Calculated properties

TiAl2 deposited on 3C-SiC(100) was studied in r2SCAN with HSE06 band edges (remark: this method failed its lab check), where its n-type SBH equals 0.34 eV and its p-type SBH equals 1.88 eV. the Cd(0001)/La2Hf2O7(110) interface was studied in r2SCAN+rVV10 (remark: this method failed a lab check: work of separation), where its ideal work of separation equals 0.51 J/m². amorphous Nb0.9Al0.1O2.4 on GaN was studied in r2SCAN with hybrid band edges (remark: a learned potential made the glass; this method failed a lab check: barrier for electrons), where its conduction band offset Ec(Nb0.9Al0.1O2.4) − Ec(GaN) equals 0.795 eV. Within r2SCAN+rVV10 with HSE06 band edges, monolayer MoSe2 on TaS2 (remark: this method failed a lab check: a barrier's change between two contacts, against spectra) is found to have an n-type SBH of 1.761 eV and a p-type SBH of 0.044 eV. Within r2SCAN+rVV10, R-3 La4Ti3O12(01-12) on I-42d CaGeN2(101) is found to have an ideal work of separation of 2.39 J/m², a shortest film–substrate distance of 2.07 Å and an interfacial dipole of -0.32 eV. a Pt3Sn(111) contact to MoSi2N4 monolayer was studied in r2SCAN+rVV10, where its unrelaxed W_sep equals 0.502 J/m², its interlayer distance equals 3.169 Å, its contact work function equals 5.230 eV and its change in vacuum level upon adsorption of the 2D material equals -1.034 eV. Within r2SCAN, Si→B substitution at the CoSi2(001)/Si(001) interface (7-fold coordination model) (1.69×10¹⁴ per cm²) (remark: another sort of site lies lower; an idealized interface; this method failed its lab check) is found to have an electron injection barrier at the contact of 0.70 eV and a hole Schottky barrier height of 0.07 eV. YGe deposited on AlP(001) was studied in r2SCAN with HSE06 band edges (remark: this method failed its lab check), where its n-type SBH equals 0.17 eV and its p-type SBH equals 2.09 eV.